crystal; symmetry; system; method; remark; highest zone-center phonon [cm-1]
Hg2 Mg4 Pd1; R-3m, no. 166; -; GGA-PBEsol; without LO-TO splitting; 249
Pb3 S2 Sn3 Te4; Pm, no. 6; -; MACE-MPA-0 (machine-learned potential); without LO-TO splitting; 187
Cu5 Mo1; Cmmm, no. 65; -; PET-OMat-S (machine-learned potential); without LO-TO splitting; 251
RbMgCrBr6; P312; -; PET-OMat-S (machine-learned potential); without LO-TO splitting; 277
Cu4 Ir1 Ti1; F-43m, no. 216; -; HSE06 hybrid DFT; without LO-TO splitting; 388
As1 Cd1 In1 S1; R3m, no. 160; -; PET-MAD-S 1.6 (machine-learned potential); without LO-TO splitting; 267
Tl2RhCl2Br4; C2/m; -; MACE-MPA-0 (machine-learned potential); without LO-TO splitting; 259
Cd5 Se3 Te4 Zn2; R3m, no. 160; -; MACE-MPA-0 (machine-learned potential); without LO-TO splitting; 199
As1 B1 In1 P1; Pmn21, no. 31; -; MACE-MPA-0 (machine-learned potential); without LO-TO splitting; 461
ordered In0.2Ga0.8As; Cm, no. 8; -; MACE-MPA-0 (machine-learned potential); without LO-TO splitting; 245
ordered Mg0.5Hg0.5S0.25Te0.75; P3m1, no. 156; -; GGA-PBEsol; without LO-TO splitting; 349
Au3 Sn1; Pmmn, no. 59; -; HSE06 hybrid DFT; without LO-TO splitting; 133
Al1 Ti2 W1; P4/mmm, no. 123; -; PET-MAD-S 1.6 (machine-learned potential); without LO-TO splitting; 319
ZnRhTe; F-43m; -; GGA-PBEsol; without LO-TO splitting; 168
ordered In0.8Ga0.2P0.2As0.8; Imm2, no. 44; -; SevenNet-0 (machine-learned potential); without LO-TO splitting; 296
C10H6S2; P-1, no. 2; at p = 3 GPa; r2SCAN+D3(BJ); without LO-TO splitting; 3281
Ag1 As1 Cu1 O3; Pc, no. 7; -; r2SCAN meta-GGA; without LO-TO splitting; 736
ordered Ga0.8Al0.2Sb; Cm, no. 8; -; GGA-PBEsol; "doubtful: it relaxed to a cell whose proportions differ from the given one's by over 8%; without LO-TO splitting"; 322
Pt2Ni2Ge3Si; Pm; -; PET-OMat-S (machine-learned potential); without LO-TO splitting; 330
ordered In0.4Ga0.2Al0.4Sb; I-4m2, no. 119; -; GGA-PBEsol; without LO-TO splitting; 317
InGaAlSb3; I4mm; -; PET-MAD-S 1.6 (machine-learned potential); without LO-TO splitting; 267
Al3 As2 B3 Sb4; P3m1, no. 156; -; PET-OMAD-S (machine-learned potential); without LO-TO splitting; 589
Zr3TiNb2Ge4; Amm2; -; PET-MAD-S 1.6 (machine-learned potential); without LO-TO splitting; 277
Fe5 Mn1 Ni6; Cmmm, no. 65; -; r2SCAN meta-GGA; without LO-TO splitting; 301